Calculated properties

r2SCAN+rVV10 predicts that a neutral vacancy on the In sublattice (VIn) in In₂MnO₆Sn (#148) (30-atom supercell, referenced to the pure elements) (remark: not the ground state; doubtful: it includes the strain energy of another functional's geometry) has an energy of formation of 3.98 eV.

HSE06 predicts that GaIr₂Ti (#139) has a N(E) within ~0.4 eV of E_F of 0.184 states/eV per atom.

mBEEF gives a (100) slab of AgPt₂ (#11) (8.1 Å thin film) a N(E) within ~0.2 eV of E_F of 1.139 states/eV per atom.

PBEsol gives a (001) film of Fe3Co4 (about 10 Å thick ({100} on the underlying cubic axes)) a magnetization M of 2.12 μB/atom.

r²SCAN gives the (001) surface of Mg2Y6C (C2/m) (17.1 Å film) (remark: doubtful: it includes the strain energy of another functional's geometry) a specific surface energy of 1.06 J/m^2.

MEAM (force field) gives MoPd₃ (#139) a lowest Γ-point phonon frequency excluding acoustic modes (imaginary reported as negative) of 128.8 cm^-1.

r²SCAN predicts that a neutral vacancy on the S sublattice (VS) (site 1 of 3) in a sheet of Hf₂PtS₃Se₃ (27 atoms/cell) has a VBM depth below vacuum of 6.03 eV.

r²SCAN gives Ag₄Ge₈Hf₃Nb (#107) a ρ_calc of 9.733 g/cm^3, an average distance from each atom to its closest neighbor of 2.726 Å, a unit cell dimension a of 5.388 Å, a c-axis lattice parameter of 19.29 Å, a mean interatomic distance between hafnium and its 12 nearest neighbouring atoms of 2.984 Å and a mean interatomic distance between niobium and its 12 nearest neighbouring atoms of 2.975 Å.